MoSe2/WSe2/MoSe2 van der Waals heterostructure with the bottom-to-top stacking sequence AbA/BcB/CaC, stacking sequence read from the bottom up, capital letters denote anions, lattice-matched by strain
functional: optB86b-vdW
remark: not checked against measurements
spacing between the facing atomic planes of layers 1 and 2 (from the bottom): 3.185 Å
spacing between the facing atomic planes of layers 2 and 3 (from the bottom): 3.179 Å

amorphous HfO2 capacitor with TiN(001) electrodes and 5.2 excess O atoms per nm², interstitial H (2.4 Å into the amorphous HfO2 from the electrode's outer plane; nearest its centre are H at 0.0 Å, O at 1.0 Å and O at 2.5 Å) in a stack
functional: PBEsol on r2SCAN geometries
remark: atoms' shifts narrowly missed their lab check; one small model of the interface; the stack has a lower, rebuilt form
initial-state O 1s binding-energy shift caused by the defect (one atom 3.5 Å from the defect's centre): 0.03 eV
initial-state N 1s binding-energy shift caused by the defect (one atom 3.5 Å from the defect's centre): 0.11 eV